First-principles data

When gaseous GeCl2(NCMe) (name: (acetonitrile)dichlorogermanium) is calculated with ωB97M-V without VV10//ωB97X-D3(BJ) (remark: not checked against measurements), the isotropic static electronic polarizability is 13.9 Å3.
When gaseous GeH(NH2)3 (name: triaminogermane) is calculated with ωB97M-V without VV10//ωB97X-D3(BJ) (remark: not checked against measurements), the isotropic static electronic polarizability is 8.79 Å3.
When gaseous In(CH2Ph)Cl2 (name: (benzyl)dichloroindium) is calculated with ωB97M-V without VV10//ωB97X-D3(BJ) (remark: not checked against measurements), the isotropic static electronic polarizability is 22.0 Å3.
When gaseous SiH2(CF3) (name: dihydrido(trifluoromethyl)silicon) is calculated with ωB97M-V without VV10//ωB97X-D3(BJ) (remark: not checked against measurements), the isotropic static electronic polarizability is 6.96 Å3.
We ran ωB97M-V without VV10//ωB97X-D3(BJ) on gaseous AlH2(NHMe) (name: dihydrido(methylamido)aluminium) (remark: not checked against measurements) and found that its isotropic static electronic polarizability is 7.74 Å3.
We ran ωB97M-V without VV10//ωB97X-D3(BJ) on gaseous GaCl2(NH3) (name: amminedichlorogallium) (remark: not checked against measurements) and found that its isotropic static electronic polarizability is 11.3 Å3.
We ran ωB97M-V without VV10//ωB97X-D3(BJ) on gaseous [NbF5]2 (name: niobium pentafluoride dimer) (remark: not checked against measurements) and found that its isotropic static electronic polarizability is 12.0 Å3.
When gaseous MoO (name: molybdenum monoxide) is calculated with ωB97M-V without VV10//ωB97X-D3(BJ) (remark: not checked against measurements), the isotropic static electronic polarizability is 10.3 Å3.
We ran ωB97M-V without VV10//ωB97X-D3(BJ) on gaseous MnCp2 (name: bis(cyclopentadienyl)manganese) (remark: not checked against measurements; a ground state's spin is unsure) and found that its isotropic static electronic polarizability is 18.4 Å3.
We ran ωB97M-V without VV10//ωB97X-D3(BJ) on gaseous SiCl2(OH) (name: dichloro(hydroxo)silicon) (remark: not checked against measurements) and found that its isotropic static electronic polarizability is 8.99 Å3.
We ran ωB97M-V without VV10//ωB97X-D3(BJ) on gaseous Rh(NH2)2 (name: diamidorhodium) (remark: not checked against measurements) and found that its isotropic static electronic polarizability is 9.17 Å3.
When gaseous GeH2(OH2) (name: aquadihydridogermanium) is calculated with ωB97M-V without VV10//ωB97X-D3(BJ) (remark: not checked against measurements), the isotropic static electronic polarizability is 7.34 Å3.
When gaseous BMe(NH2)2 (name: diamino(methyl)borane) is calculated with ωB97M-V without VV10//ωB97X-D3(BJ) (remark: not checked against measurements), the isotropic static electronic polarizability is 6.97 Å3.
When gaseous Re(OH)3 (name: trihydroxorhenium) is calculated with ωB97M-V without VV10//ωB97X-D3(BJ) (remark: not checked against measurements), the isotropic static electronic polarizability is 8.62 Å3.
We ran ωB97M-V without VV10//ωB97X-D3(BJ) on gaseous ZnCl(StBu) (name: (tert-butanethiolato)chlorozinc) (remark: not checked against measurements) and found that its isotropic static electronic polarizability is 16.4 Å3.
We ran ωB97M-V without VV10//ωB97X-D3(BJ) on gaseous Fe(CO)(NO)2 (name: carbonyldinitrosyliron) (remark: not checked against measurements; spin-contaminated) and found that its isotropic static electronic polarizability is 12.4 Å3.